Computed values

[r2SCAN+U] CoO₅Sr₃ (P6₃mc, hexagonal): ΔE_f = -2.4 eV per atom
[DFT-r2SCAN] BLiO₈S₂ (C2, monoclinic): ΔE_f = -1.8 eV per atom
[DFT-r2SCAN] Ba₂Fe₃O₈Sr₂ (I4/mmm, tetragonal): ΔE_f = -2.4 eV per atom
[r2SCAN+rVV10] Cl₂CuNa (R3̄m, rhombohedral): ΔE_f = -1.3 eV per atom
[DFT-r2SCAN] GeMnPd (P4/nmm, tetragonal): ΔE_f = -0.3 eV per atom
[DFT-PBE] Os₂PSbTe₂ (P2₁, monoclinic), non-spin-polarized: ΔE_f = -0.2 eV per atom
[r2SCAN+rVV10] Ag₂InLi₄ (P2/m, monoclinic): ΔE_f = -0.2 eV per atom
[DFT-PBE] Au₄Ho (I4/m, tetragonal): ΔE_f = -0.6 eV per atom
[r2SCAN+rVV10] YbOBr (ytterbium oxybromide) (P4/nmm, tetragonal): ΔE_f = -2.9 eV per atom
[DFT-r2SCAN] CrTiN2 (R-3m): ΔE_f = -1.4 eV per atom
[DFT-r2SCAN] NdYO3 (Cmc21): ΔE_f = -3.7 eV per atom
[DFT-r2SCAN] CaCo₃Ni₂ (P6/mmm, hexagonal): ΔE_f = 0.0 eV per atom
[r2SCAN+rVV10] B₂F₂O₃Pb (Pba2, orthorhombic): ΔE_f = -2.6 eV per atom
[DFT-r2SCAN] B₅CSc₃ (Amm2, orthorhombic): ΔE_f = -0.8 eV per atom
[DFT-r2SCAN] cubic double perovskite cesium sodium lanthanum bromide: ΔE_f = -2.1 eV per atom
[DFT-PBE] CoO₆ReSr₂ (I4/m, tetragonal): ΔE_f = -2.1 eV per atom
[r2SCAN+rVV10] GdBi2O4(IO3) (Cm): ΔE_f = -1.6 eV per atom
[r2SCAN+U] Cl₄CoCs (P2₁/c, monoclinic): ΔE_f = -1.2 eV per atom
[DFT-PBE] VCr2P (I-4): ΔE_f = -0.5 eV per atom
[DFT-r2SCAN] Fe₂NbSc₃Si₄ (Cm, monoclinic): ΔE_f = -0.7 eV per atom
[DFT-r2SCAN] IrTaTe (F-43m): ΔE_f = 0.2 eV per atom
[DFT-r2SCAN] CdKNaTe₂ (I4̄m2, tetragonal): ΔE_f = -0.9 eV per atom
[r2SCANh] Ga₂La₂O₇Sr (I4/mmm, tetragonal): ΔE_f = -3.0 eV per atom
[r2SCAN+U+rVV10] FeO(OH) (iron(III) oxide-hydroxide) (R3m, rhombohedral): ΔE_f = -1.4 eV per atom; vs expt.: FeO(OH) (goethite (α), Pnma): formation enthalpy = -559.3 kJ/mol (298 K)
[DFT-HSE06] Co₄Fe₅Ge₃O₁₆ (C2, monoclinic): ΔE_f = -1.7 eV per atom
[DFT-r2SCAN] Ce₂Co₂Li₇ (Cmmm, orthorhombic): ΔE_f = 0.0 eV per atom
[DFT-r2SCAN] NiCN₂ (nickel carbodiimide) (R3̄m, rhombohedral): ΔE_f = 0.0 eV per atom
[r2SCAN+D4] H₃I₃NP (Cm, monoclinic): ΔE_f = -0.2 eV per atom
[DFT-PBE] Al₄Ni₃Sc₄Si₄ (I4/mmm, tetragonal): ΔE_f = -0.6 eV per atom
[DFT-r2SCAN] AgCs₃FeO₄ (C2/c, monoclinic): ΔE_f = -1.3 eV per atom
[r2SCAN+rVV10] Bi₂Cl₂F₂O (C2/m, monoclinic): ΔE_f = -1.8 eV per atom
[DFT-PBEsol] BiPa₄Te₃ (Im3̄m, cubic): ΔE_f = -0.5 eV per atom